At the HSE06 hybrid DFT level, orthorhombic BaPuO<sub>3</sub> shows a computed bandgap energy of 2.56 eV. According to r2SCAN meta-GGA, Ac5As2O10Cl in C2/m has an E above hull of 0.0 meV/atom, an E<sub>coh</sub> per atom of 6.05 eV per atom, a D<sub>calc</sub> of 7.43 g/cm³ and an energy of formation including the spin-orbit interaction of -3.099 eV per atom. According to r2SCAN+rVV10, CaCu<sub>2</sub>F<sub>12</sub> in P-4m2, #115 has a d<sub>NN</sub>(Cu–F) of 1.74 angstrom and a d<sub>NN</sub>(Ca–F) of 2.45 angstrom. According to r2SCAN+U shifted to the HSE06 gap, In<sub>3</sub>CrO<sub>6</sub> in R-3, #148 has an index of refraction at 589 nm for light polarized perpendicular to the c-axis of 2.08 and a n (E ∥ c, λ = 589 nm) of 2.05. According to r2SCAN meta-GGA, La2Ir2In in P4/mbm has a hyperbolic bandwidth of 0.00 eV and a mean imaginary part of the interband dielectric function from 800 to 2500 nm of 46. At the r2SCAN+rVV10 level, InSn2GeTe4 in P2/m shows a computed bandgap energy of 0.00 eV. According to r2SCAN meta-GGA, Ag<sub>2</sub>SbBS<sub>4</sub> in Pmn2<sub>1</sub>, #31 has an elastic constant C<sub>44</sub> of 6.0 GPa, an elastic constant C<sub>55</sub> of 21.8 GPa and an elastic constant C<sub>66</sub> of 14.4 GPa. At the r2SCAN meta-GGA level, RhPd<sub>3</sub>Pt<sub>2</sub> in P4/mmm, #123 shows a total DOS at the Fermi energy calculated with SOC of 1.55 per eV per atom. According to r2SCAN meta-GGA, Ca4Ni2RhC5 in C2/m has a bulk elastic modulus of 87 GPa. According to r2SCAN+U, Ba<sub>2</sub>CrSnO<sub>6</sub> in I4/mmm, #139 has a bulk elastic modulus of 164 GPa. According to r2SCAN meta-GGA, CuSn<sub>4</sub>S<sub>8</sub> in F-43m, #216 has a bare Drude plasma energy of 2.62 eV, a lowest volume plasmon energy E<sub>p</sub> of 0.91 eV, a width Δ(ħω) of the transparency band above the plasmon of 0.60 eV, a solar absorptance of an opaque sample of 73 %, a fraction of daylight transmitted by a 10-nm-thick film of 68 % and a mean imaginary part of the interband dielectric function from 800 to 2500 nm of 0.39. At the r2SCAN meta-GGA level, ZrZn<sub>3</sub> in Pmmn, #59 shows a density of states at the Fermi level of 0.53 per eV per atom. At the r2SCAN meta-GGA level, Ba<sub>3</sub>Ag<sub>2</sub>Al<sub>9</sub> in Immm, #71 shows a modulus of elasticity in shear of 35.1 GPa, a Young's modulus of 85.8 GPa, a Poisson's ratio of 0.22, a D<sub>calc</sub> of 4.38 g/cm³, a bulk modulus of 51.0 GPa and a universal anisotropic index of 0.78. At the r2SCAN+U+rVV10 level, Mn(H<sub>2</sub>SO<sub>4</sub>)<sub>2</sub>(HSO<sub>4</sub>)<sub>2</sub> in P2<sub>1</sub>/c, #14 shows a m<sub>e</sub>* of 0.55 m_e. According to r2SCAN meta-GGA, cubic TbCu4Ag in F-43m has an average Tb Bader charge of 1.54 e, an average Cu Bader charge of -0.28 e and an average Ag Bader charge of -0.40 e. According to r2SCAN meta-GGA, Ta14VW in Cmmm has an average Ta Bader charge of 0.04 e, an average V Bader charge of 0.44 e and an average W Bader charge of -1.06 e.